DFT results

Q: What does r2SCAN+rVV10 give for (0001)-oriented wurtzite-type Al$_{0.75}$Sc$_{0.25}$N between Zr(0001) electrodes at zero bias (8 cation planes thick, ordered alloy with zigzag chains of the rarer cation, hcp Zr strained to fit the film, single domain, at the interface that the polarization points toward) (remark: not checked against measurements; an interface reacted)?
A: The surface density of contacts between the film's Sc and the electrode's Zr is 8.4 per nm², the d$_{min}$(Sc_film–Zr_electrode) is 3.11 angstrom and the interatomic distance averaged over Sc(film)···Zr(electrode) contacts is 3.21 angstrom.